Q: What does RPBE//rev-vdW-DF2 give for O(ads) on Ru(0001) with 1.3 C5H4Et(ads) per nm² already present (surface cell area 1.59 nm²) (remark: the same calculation in rev-vdW-DF2 missed its lab check on clean surfaces; the clean surface's cell may differ in width)?
A: The adsorption energy relative to that on the clean surface (positive = destabilized) is -0.01 eV.

Q: What does optB88-vdW//rev-vdW-DF2 give for adsorbed Zn(C2H5)2 on Mo(110) with preadsorbed Cl at 8.0 atoms/nm² (surface cell area 1.12 nm²) (remark: the same calculation in rev-vdW-DF2 missed its lab check on clean surfaces; the layer rearranges into a higher form than its reference, and a lower one may exist; an adsorbed state may be short-lived; it may split as it lands)?
A: The adsorption energy relative to that on the clean surface (positive = destabilized) is 1.19 eV.